Calculated properties

At the DFT (r2SCAN) level, Ce₈VS₁₇ (C2/m, No. 12) shows an electron density of states mass of 13 m_e, an effective density of conduction states at 300 K of 1.1e+21 per cm³, a distance to the next conduction band of its spin of 0.00 eV, a distance to the conduction bottom of the other spin of 0.23 eV, a hole mass of 10 m_e and a hole density of states mass of 5.0 m_e.
At the DFT (r2SCAN) level, Sr2LaNp3N8 (Cm) shows a volume of 17.6 Å³/atom.
At the hybrid DFT (HSE06) level, C₁₁H₇ClO₃ (P-1, No. 2) shows a calculated band gap of 3.87 eV.
At the r²SCAN+rVV10 level, Nb₂Br₈Cl (P-1, No. 2) shows an electron density of states mass of 3.8 m_e, an effective density of conduction states at 300 K of 1.9e+20 per cm³, a distance to the next conduction band of its spin of 0.17 eV, a hole mass of 1.6 m_e, a hole density of states mass of 5.4 m_e and an effective density of valence states at 300 K of 3.1e+20 per cm³.
At the DFT (r2SCAN) level, MgTi₄Se₈ (R-3m, No. 166) shows a states at the Fermi level of 0.47 per eV per atom.
According to DFT (r2SCAN), Ba6CuAg3 (P21/m) has an electrons per atom (filled shells, Ba 5p) of 6.0, a band centre from the Fermi level (filled shells, Ba 5p) of -14.56 eV, an electrons per atom (filled shells, Cu 3d) of 9.9, a band centre from the Fermi level (filled shells, Cu 3d) of -2.70 eV, an electrons per atom (filled shells, Ag 4d) of 9.9 and a band centre from the Fermi level (filled shells, Ag 4d) of -4.99 eV.
According to DFT (r2SCAN), Sc3Mg3Co (Fd-3m) has a states at the Fermi level per eV per atom of its element (Sc 3d) of 1.30 and a states at the Fermi level per eV per atom of its element (Co 3d) of 0.45.
According to DFT (r2SCAN), LaNi₄Al₆ (P-6m2, No. 187) has an interband ε2 (3 eV) of 15 and an interband ε2 (5 eV) of 8.8.
According to r²SCAN+U+rVV10 shifted to the HSE06 gap, CsAgMnCl₄ (P2₁/m, No. 11) has an onset of direct absorption at 1 per μm of 4.89 eV, a calculated onset above band gap of 0.45 eV, an onset of direct absorption at 10 per μm of 5.68 eV, a direct absorption at 589 nm of 0.00 per μm and an efficiency of an ideal solar cell 0.5 μm thick by direct absorption of 0.0 %.
At the DFT (r2SCAN) level, Nb₄AuIn (Cmmm, No. 65) shows a permittivity at 633 nm (ε1) of -2.8 and a permittivity at 633 nm (ε2) of 23.
According to DFT (r2SCAN), AlOsO₄ (I4₁md, No. 109) has a magnetic moment of 0.00 μB/atom.
According to r²SCAN+rVV10, BaYAuTe₂S (Cmcm, No. 63) has a formation energy of -1.57 eV/atom.